Calculated properties

compound & system & theory & remark & net Si growth per cycle at 100 °C [atoms/nm²] & net Ti growth per cycle at 100 °C [atoms/nm²] & net Si growth per cycle at 200 °C [atoms/nm²] & net Ti growth per cycle at 200 °C [atoms/nm²] & net Si growth per cycle at 300 °C [atoms/nm²] & net Ti growth per cycle at 300 °C [atoms/nm²] \\
\hline
TiSi$_2$ deposited by thermal ALD (TiBr$_4$ pulse, then Si$_2$Cl$_6$ pulse, then H$_2$ pulse) on Si/Ti-terminated C54-TiSi$_2$(131) (axes a < b < c) & doses: 10 Pa for 2 s then 100 Pa for 10 s then 100 Pa for 10 s, with 5 s purges & a mean-field microkinetic model on optB88-vdW//rev-vdW-DF2 (worse than guessing on published processes) & this model missed its lab check; depends on steps whose barriers are unknown; no growth of TiSi2; that may be false, as this functional puts deposition too far uphill & 0.00 & 0.00 & 0.0059 & 0.00 & 0.0054 & 0.00 \\